amorphous Ga-Zn-O with Ga:Zn = 1:5, Zn atom (bonded to 4 O; 3.91 Å from the defect) at interstitial H (charge -1; as H on metal; nearest metals Zn at 1.6 Å, Zn at 1.8 Å, Zn at 2.6 Å, Ga at 2.9 Å and Zn at 3.2 Å) by LAK on r²SCAN geometries (remark: such values missed their lab check; a learned potential made the glass; usually not the lowest form at this charge) => ⁶⁷Zn NMR quadrupolar coupling parameter C_Q 16.8 MHz
amorphous 1:1:2 indium-gallium-zinc oxide, Zn atom (with a share of the trapped electrons; neighbours O at 1.94, 1.99 and 1.99 Å; nearest metal In at 2.53 Å; 4.38 Å from the defect) at interstitial H (charge -1; as a hydroxyl; nearest metals Zn at 2.6 Å, Zn at 2.6 Å, Ga at 2.6 Å, Ga at 2.6 Å and In at 2.9 Å) by LAK on r²SCAN geometries (remark: such values missed their lab check; a learned potential made the glass; metals trap two of the electrons, and in HSE06 such forms are almost never as stable as charge +1; includes a lasting rearrangement of the glass) => ⁶⁷Zn NMR quadrupolar coupling parameter C_Q 25.6 MHz, asymmetry ηQ of the quadrupole coupling tensor 0.49
InGaZnO₄ (amorphous), Zn atom (bonded to 4 O; 2.52 Å from the defect) at interstitial H (charge -1; as H on metal; nearest metals Zn at 1.6 Å, In at 2.0 Å, Zn at 2.5 Å, Zn at 2.5 Å and Ga at 3.0 Å) by HSE06 on r²SCAN geometries (remark: such values missed their lab check; a learned potential made the glass; usually not the lowest form at this charge) => ⁶⁷Zn NMR quadrupolar coupling parameter C_Q -16.4 MHz
amorphous 1:1:4 indium-gallium-zinc oxide, Zn atom (bonded to 4 O; 3.65 Å from the defect) at an O vacancy (charge 0; the missing O was bonded to 1 Ga and 2 Zn; nearest metals Zn at 1.5 Å, Ga at 1.6 Å, Zn at 1.8 Å, Zn at 3.4 Å and In at 3.6 Å) by HSE06 on r²SCAN geometries (remark: such values missed their lab check; a learned potential made the glass) => ⁶⁷Zn NMR quadrupolar coupling parameter C_Q 9.6 MHz